Simulation summary

single Rh adatom at a B-type step on Rh(111) with 50% Sb in the edge row, at every other site
functional: transition-state theory on PBEsol
remark: the same calculation in r2SCAN+rVV10 missed its lab check on barriers; the adatom is metastable, as it's lower once it enters or rearranges the surface; the added element's arrangement is assumed
rate per path of hopping on the terrace (25 °C): 5.3e+08 s⁻¹
rate per path of hopping on the terrace (100 °C): 2.8e+09 s⁻¹
rate per path of hopping on the terrace (250 °C): 1.9e+10 s⁻¹
rate per path of hopping on the terrace (400 °C): 5.3e+10 s⁻¹

Cu/Cu(111), single adatom at an A-type step with alternating Cu and Ag edge atoms
functional: transition-state theory on PBEsol with r²SCAN+rVV10's prefactor
remark: the same calculation in r2SCAN+rVV10 missed its lab check on barriers; the added element's arrangement is assumed; only a scale, as the barrier is under 3 kT
rate per path of hopping on the terrace (25 °C): 1.6e+11 s⁻¹
rate per path of hopping on the terrace (100 °C): 2.6e+11 s⁻¹
rate per path of hopping on the terrace (250 °C): 4.6e+11 s⁻¹
rate per path of hopping on the terrace (400 °C): 6.4e+11 s⁻¹

single W adatom at a close-packed step on the Mo(110) surface
functional: transition-state theory on PBEsol with r²SCAN+rVV10's prefactor
remark: the same calculation in r2SCAN+rVV10 missed its lab check on barriers
rate per path of hopping on the terrace (25 °C): 0.40 s⁻¹
rate per path of hopping on the terrace (100 °C): 130 s⁻¹
rate per path of hopping on the terrace (250 °C): 100000 s⁻¹
rate per path of hopping on the terrace (400 °C): 4e+06 s⁻¹

single adatom of Ru at a step of type A (square microfacet) on Ru(0001), its edge row having Mg in every third site
functional: transition-state theory on r²SCAN+rVV10 with PBEsol's prefactor
remark: this method missed its lab check on barriers; the adatom is metastable, as it's lower once it enters or rearranges the surface; the program warned about an electronic state; the slab's magnetism may be an artefact; the added element's arrangement is assumed
rate per path of hopping on the terrace (25 °C): 16 s⁻¹
rate per path of hopping on the terrace (100 °C): 3000 s⁻¹
rate per path of hopping on the terrace (250 °C): 1.2e+06 s⁻¹
rate per path of hopping on the terrace (400 °C): 3.2e+07 s⁻¹

single Ir adatom at a B-type step on Ir(111) with 50% W in the edge row, at every other site
functional: transition-state theory on RPBE with r²SCAN+rVV10's prefactor
remark: the same calculation in r2SCAN+rVV10 missed its lab check on barriers; the added element's arrangement is assumed
rate per path of hopping on the terrace (25 °C): 1400 s⁻¹
rate per path of hopping on the terrace (100 °C): 100000 s⁻¹
rate per path of hopping on the terrace (250 °C): 1.4e+07 s⁻¹
rate per path of hopping on the terrace (400 °C): 2.1e+08 s⁻¹

a single Ru adatom at an A step (with a square microfacet) of fcc Co(111)
functional: transition-state theory on r²SCAN+rVV10 with RPBE's prefactor
remark: this method missed its lab check on barriers; only a scale, as the barrier is under 3 kT
rate per path of hopping on the terrace (25 °C): 5e+11 s⁻¹
rate per path of hopping on the terrace (100 °C): 6.6e+11 s⁻¹
rate per path of hopping on the terrace (250 °C): 9e+11 s⁻¹
rate per path of hopping on the terrace (400 °C): 1.1e+12 s⁻¹